{"compound": "BeIBr", "space_group": "Ima2, No. 46", "system": "biaxially strained by -3.6% in the (001) plane", "method": "r2SCAN meta-GGA", "theoretical band gap [eV]": 4.98}
{"compound": "CoAg", "space_group": "P6̄m2, No. 187", "system": "under uniaxial strain of -3.6% in the [112̄0] direction, other dimensions fixed", "method": "DFT-LDA", "mean distance to the nearest neighbour [Å]": 2.546, "shortest distance from Co to its first shell of neighbours [Å]": 2.546, "longest distance from Co to its first shell of neighbours [Å]": 2.664}